Task: estimate the r²SCAN+U result for CaFeGe2O6 [C2/c].
Answer: hull distance 6 meV per atom and mass per unit volume 4.60 g cm⁻³

Q: What does r²SCAN+rVV10 give for monoclinic C2H6N6O2 [Cc, No. 9]?
A: The hull distance is 320 meV per atom, the cohesive energy is 4.19 eV/atom and the mass per unit volume is 1.75 g cm⁻³.

Task: estimate the DFT-HSE06 result for monoclinic BaAgC2O6 [C2/c, No. 15].
Answer: computed electronic band gap 1.57 eV

Q: What does r²SCAN+rVV10 give for rhombohedral RhNiSr2 [R3m, No. 160]?
A: The elastic constant C11 is 79.2 GPa, the elastic constant C12 is 32.9 GPa, the elastic constant C13 is 7.4 GPa, the elastic constant C33 is 34.9 GPa, the elastic constant C44 is 3.6 GPa and the elastic constant C14 is 1.4 GPa.

Task: estimate the DFT-r2SCAN result for monoclinic LiCu2BP2O10H2 [C2/c, No. 15].
Answer: net magnetization 0.11 Bohr magnetons per atom

Task: estimate the DFT-r2SCAN result for monoclinic Nb2Ta3Ti2 [C2/m, No. 12].
Answer: enthalpy of formation 0.04 eV/atom

Task: estimate the r²SCAN shifted to the HSE06 gap result for rhombohedral RaGeF6 [R-3, No. 148].
Answer: E_onset (direct absorption, α = 1/μm) 8.93 eV, computed absorption threshold measured from the band-gap energy 0.41 eV, E_onset (direct absorption, α = 10/μm) 9.46 eV, 589 nm absorption coefficient due to k-conserving transitions 0.00 per μm and ideal solar cell efficiency for a 0.5 μm thick absorber with direct absorption only 0.0 %

Q: What does DFT-r2SCAN give for monoclinic Zr6ON5 [C2/m, No. 12]?
A: The unscreened plasma energy of the conduction electrons is 6.24 eV, the unscreened plasma energy (minimum over polarisation directions) is 5.62 eV, the lowest plasmon energy ħω_pl is 3.72 eV, the optical transparency window width ΔE above the plasmon is 0.00 eV, the plasmonic quality factor −ε1/ε2 at 633 nm is 3.1 and the solar energy absorption of an opaque layer is 16 %.

Q: What does r²SCAN+rVV10 give for monoclinic Au2NiBa8 [C2/m, No. 12]?
A: The d ln M/d ln V is -0.09 and the bulk modulus B is 12.0 GPa.

Q: What does DFT-r2SCAN give for orthorhombic CoYSi3 [Cmmm, No. 65]?
A: The real part of the dielectric function at 633 nm is 7.9 and the ε″(633 nm) is 14.

Task: estimate the DFT-r2SCAN result for tetragonal SnPt4Rh4 [I4/mmm, No. 139].
Answer: real part of the dielectric function at 633 nm -16 and ε″(633 nm) 25

Q: What does DFT-r2SCAN give for tetragonal AlGaSc6 [P4/mmm, No. 123]?
A: The dip position in the reflection spectrum is 390 nm and the R_min at the reflectivity dip is 38 %.